Simulation summary

| Formula | Space group | Functional | Near-Fermi-level density of states (DOS, window half-width ≈ 0.4 eV) [states/eV per atom] |
|---|---|---|---|
| AgF$_{2}$ | Immm, orthorhombic | DFT (LDA) | 0.696 |